formula  symmetry  functional  result
Pu₃InK₂O₁₂  C2, monoclinic  r²SCAN  electron mass (at 20° from the normal to the ab plane) 3.0 m_e; electron mass (along b) 5.9 m_e; electron mass (at 20° from a) 7.1 m_e
P  Pmna  r²SCAN+rVV10  mean Bader charge (P) 0.00 e